With HSE06, we obtain for an O vacancy in the interfacial region of orthorhombic HfO2(100) on amorphous SiO2 (4.5 Å from interface 1 on the orthorhombic HfO2 side, site coordinated by 3 Hf) (remark: one site in one model; shallow levels aren't counted; a nearby site is lower; a lower state of another sort isn't counted) a stable charge with the Fermi level at the VBM of orthorhombic HfO2 of 2 e and a stable charge with the Fermi level at the CBM of orthorhombic HfO2 of -2 e.